transition-state theory on r2SCAN+rVV10 gives the reaction O-Si(SiCl3)Cl2* + H2O + H2O → O-Si(SiCl3)Cl(OH)* + HCl + H2O (co-reactant's ligand exchange; following O-H* + Si2Cl6 → O-Si(SiCl3)Cl2* + HCl; the grafted Si is bonded to one O of the surface; SiCl3 = trichlorosilyl) on α-cristobalite SiO2(101) with 4.9 single silanols per nm² (1.63 nm² cell) (remark: this method missed its lab check on barriers; the products lie above the transition state) a log10 of the surface reaction rate constant in s⁻¹, starting from the adsorbed state, at 100 °C of 4.3, a log10 of the surface reaction rate constant in s⁻¹, starting from the adsorbed state, at 200 °C of 5.7, a log10 of the surface reaction rate constant in s⁻¹, starting from the adsorbed state, at 300 °C of 6.6 and a log10 of the surface reaction rate constant in s⁻¹, starting from the adsorbed state, at 400 °C of 7.2.